DFT results

| crystal | space group | functional | volume [Å³/atom] |
|---|---|---|---|
| tetragonal Cd14PbTe16 | P-42m | r²SCAN+rVV10 | 35.0 |